DFT results

We ran DFT-r2SCAN on a Zn atom (bonded to 4 O; 2.48 Å from the defect) at an O vacancy holding two H (charge +2; as one H on metal and a hydroxyl; the missing O was bonded to 2 Ga and 1 Zn; nearest metals Ga at 1.8 Å, Ga at 1.9 Å, Zn at 2.3 Å, Zn at 2.7 Å and Zn at 3.6 Å) in amorphous Ga-Zn oxide (Ga:Zn = 1:2) (remark: such values missed their lab check; a learned potential made the glass; the sign means little, as η is near 1) and found that its zinc-67 quadrupolar coupling C_Q is -19.2 MHz and its EFG asymmetry parameter η is 0.95.